chalcopyrite-type zinc germanium phosphide / HSE06 with spin-orbit coupling where it matters, over all directions / electron effective mass m*: 0.39 m_e